Calculated properties

Compound  Space group  Case  Theory  Remark  Result
SrRu2O6  P-31m, no. 162  +1.5% biaxial strain in the (11-20) plane, other dimensions held  PBEsol  -  energy difference ΔE with respect to the unstrained lattice 3.490 meV per atom; half-trace of the in-plane stress tensor (compression negative) 3.058 GPa
CuC2N3  Pnma, no. 62  +1% biaxial strain in the (001) plane  PBEsol  doubtful  reciprocal of the direction-averaged inverse hole effective mass 1.092 m_0
Pb2CdSn2S5  R-3m, no. 166  -  PBEsol  -  mean atomic volume 24 Å3/atom
InGa3Al3As7  R3m, no. 160  -2.25% biaxial strain in the (0001) plane  HSE06  -  out-of-plane strain normal to (0001) 1.109 %